Computed values

* ZB InP, Au replacing In, neutral defect with 2 unpaired electrons: DFT (r2SCAN) nearest-neighbor Au–P distance 2.41 Å, d(Au–P) for the 2nd–4th nearest P atoms 2.46 Å